crystal & space group & functional & result \\
\hline
Sc4AgZn3 & P4/mmm, no. 123 & r2SCAN & volume 18.8 Å³ per atom \\
RbLaMgBr6 & P-31c, no. 163 & r²SCAN+rVV10 & energy above hull 73 meV/atom; cohesive energy 3.74 eV/atom; density 3.65 g/cm³ \\
NbW2Mo & Immm, no. 71 & r2SCAN & states at Fermi level with spin-orbit coupling 0.39 per eV per atom \\
Sr2Rh6P5 & I4/mmm, no. 139 & r2SCAN & colour CIELAB (L*) 74; colour CIELAB (a*) -1; colour CIELAB (b*) 4; colour CIELAB (C*) 4 \\
BaCrS2 & P4/nmm & HSE06 & mean electron effective mass 1.10 electron masses \\
Li7B18Cl & Amm2, no. 38 & r²SCAN shifted to the HSE06 gap & refractive index at 589 nm (along a) 2.71; refractive index at 589 nm (along b) 2.68; refractive index at 589 nm (along c) 2.68 \\
ScPd3Zn2 & Cmmm & r2SCAN & field gradient Vzz (Sc) -1.31 ×10²¹ V/m²; field gradient's asymmetry (Sc) 0.17; quadrupole coupling size (Sc) 6.97 MHz; highest NQR line (Sc) 1.49 MHz; field gradient Vzz (Zn) -1.38 ×10²¹ V/m²; field gradient's asymmetry (Zn) 0.76 \\
Li3P7 & P212121 & r2SCAN & electrons per atom (filled shells, P 3p) 3.6; band centre from the valence band top (filled shells, P 3p) -3.33 eV \\